First-principles data

Task: estimate the MACE-MPA-0 (machine-learned potential) result for WCu5PtNi (I4mm).
Answer: bulk modulus 179 GPa

Task: estimate the PET-OMAD-S+D3(BJ) (machine-learned potential) result for BiAs3S6 (P21/m, #11).
Answer: bulk modulus 45 GPa

Q: What does PET-OMat-S (machine-learned potential) give for Ta4Cr3 (P6/mmm, #191)?
A: The bulk modulus is 223 GPa.

Task: estimate the DFT-PBEsol result for Ag4SiSe4 (Cm, #8).
Answer: bulk modulus 53 GPa